Simulation summary

| compound | space group | theory | transverse speed of sound in a polycrystal [km/s] | elastic Debye temperature [K] |
|---|---|---|---|---|
| Sc4YN5 | Immm, No. 71 | r2SCAN meta-GGA | 5.765 | 824.1 |
| AlInWO6 | P312, No. 149 | SevenNet-0+D3(BJ) (machine-learned potential) | 3.671 | 552.4 |